Computed values

Crystal & Space group & System & Method & Remark & Result & experiment \\
\hline
MoSSe & Pnnm & - & LDA & doubtful & average electron effective mass 0.56 m_0 & - \\
NbO$_2$ & P$\bar{1}$, No. 2 & - & PBEsol & - & ΔH$_f$ -2.61 eV/atom & NbO2 (α, I41/a): formation enthalpy -796.22 kJ/mol (298 K) \\
Ca2CoTeO6 & P21/c & - & PBEsol & - & ΔH$_f$ -1.93 eV/atom & - \\
Ti$_5$Pt$_3$ & Cmmm, No. 65 & - & EAM (force field) & - & volume 16.5 A^3/atom & - \\
Pt$_2$Cu$_{13}$ & P$\bar{1}$, No. 2 & - & r²SCAN & - & volume 12.0 A^3/atom & - \\
Ti3ZnC2 & P63/mmc & neutral C vacancy, 48-atom cell, from the pure elements & SOGGA & doubtful: it includes the strain energy of another functional's geometry & defect formation energy 2.38 eV & - \\
ZnBi$_2$F$_{12}$ & P$\bar{1}$, No. 2 & - & SevenNet-0+D3(BJ) (machine-learned potential) & - & lowest optical phonon frequency at Γ (imaginary shown as negative) 56.84 cm^-1 & - \\
Sr$_2$CaIn$_2$As$_4$ & C2/m, No. 12 & - & M06-2X & - & computed E$_g$ 3.04 eV & - \\
WC-type ZrTe & - & In$_{\mathrm{Zr}}$, 1-in-18 replacement & OFR2 & doubtful: it includes the strain energy of another functional's geometry & energy of substitution 2.88 eV & - \\
Au$_{12}$Ag$_3$Cu & P4/mmm, No. 123 & neutral V$_{\mathrm{Au}}$ (site 4 of 5), 32 atoms per supercell & r2SCAN+SOC & - & electronic DOS in a window of about ±0.4 eV centered on the Fermi energy 0.291 states/eV per atom & - \\
BiSbSeTe$_2$ & - & 2D sheet & r²SCAN & - & a-axis length 4.264 Å; z$_{max}$ − z$_{min}$ of the atomic positions 7.147 Å & - \\
KRhSe$_2$(10$\bar{1}$0) surface & P$\bar{3}$m1, No. 164 & 6.6-Å-thick slab & PET-MAD-S 1.6 (machine-learned potential) & - & surface energy γ 0.54 J/m2 & - \\